Computed values

Compound; Case; Method; Remark; Result
gaseous tetrakis(dimethylamido)zirconium (Zr(NMe2)4); "N atom (bonded to 2 C and Zr; one of 4 alike), isolated-molecule calculation"; r2SCAN+rVV10; -; "shortest bond length N-C 1.44 Å; longest bond length N-C 1.45 Å; bond length N-Zr 2.06 Å"
interstitial F in a stack of amorphous HfO2 and amorphous SiO2 between TiN(001) electrodes with 1.7 more O per nm²; 1.8 Å from the electrode's outer plane at interface 1 (with the amorphous HfO2), 8.6×10¹³ per cm²; DFT-HSE06; "one site in one model; includes a wider rearrangement of the stack; only its sign was checked against measurements"; shift of the electron barrier (positive if the effective work function rises) -0.20 eV